- Hf₅Si₄ in P4₁2₁2: r2SCAN incompressibility 153 GPa
- Hf₂TaSi₂ in P4/mbm: r2SCAN incompressibility 175 GPa
- HgBeF₄ in Cmcm: r2SCAN incompressibility 26 GPa
- Li₁₂Ge₂S₅ in R3̄m: r2SCAN incompressibility 43 GPa
- Al3BC in Ibca: r2SCAN incompressibility 147 GPa
- AcCuO₃ in Pm3̄m: r2SCAN+U incompressibility 168 GPa
- ordered WTe₁.₅Se₀.₅ in Pmn2₁: r2SCAN+rVV10 incompressibility 43 GPa
- Pt2Ti3Mo2N4 in P-3m1: r2SCAN incompressibility 281 GPa
- Ba₂SrBeO₄ in P2₁/c: r2SCAN+rVV10 incompressibility 83 GPa
- Mn₂FeGa₂Al in Pmm2: r2SCAN incompressibility 114 GPa
- ScZrCu2GeSi in I4mm: r2SCAN incompressibility 130 GPa
- MnAl4 in Im-3m: r2SCAN incompressibility 81 GPa
- spinel tin nitride: PBEsol incompressibility 177 GPa [experiment: bulk modulus 149 GPa (γ, spinel, equation of state)]
- Cu3Ga3Te4Se2 in C2: r2SCAN+rVV10 incompressibility 62 GPa
- ZnBeSi₂N₄ in Pc: r2SCAN+rVV10 incompressibility 224 GPa
- Y2Ni in P3m1: r2SCAN incompressibility 56 GPa
- Hf₄Nb₈TlSi₁₂Sb₈Te₄ in Cmmm: r2SCAN+rVV10 incompressibility 80 GPa
- Zr₂MoAl₃ in Cmcm: r2SCAN incompressibility 139 GPa
- Y₃Sc₃Ni₂ in Pmc2₁: r2SCAN incompressibility 58 GPa
- CaLaGe₃ in Cmcm: r2SCAN incompressibility 61 GPa
- SnSiO₃ in R3̄: r2SCAN incompressibility 41 GPa
- zirconia (ZrO₂) in R3̄: r2SCAN incompressibility 134 GPa [experiment: ZrO2 (ZrO2 type, 7-coordinated, P21/c): bulk modulus 210 GPa]
- La₂₂EuThCu₂₄Bi₃₂ in I4̄: r2SCAN+rVV10 incompressibility 71 GPa
- SrCaCrF7 in Pnma: r2SCAN+U incompressibility 69 GPa
- MnTiO₄ in P2₁2₁2: r2SCAN incompressibility 234 GPa
- ScHf₂TiC₄ in R3̄m: r2SCAN incompressibility 220 GPa
- Ca₅EuMn₂N₆ in Pm: r2SCAN incompressibility 86 GPa
- Al₃AsP₂ in Cmc2₁: r2SCAN+rVV10 incompressibility 87 GPa
- cadmium selenide (CdSe) in Fm3̄m: r2SCAN+rVV10 incompressibility 74 GPa [experiment: bulk modulus 74 GPa (6-coordinate, high-pressure phase)]
- Hf₄TaGe₃ in I4/mcm: r2SCAN incompressibility 154 GPa
- ordered Mg₀.₅Zn₀.₅O in R3̄m: r2SCAN+rVV10 incompressibility 183 GPa
- Hf₃HgB₄Bi in P3m1: PBEsol incompressibility 129 GPa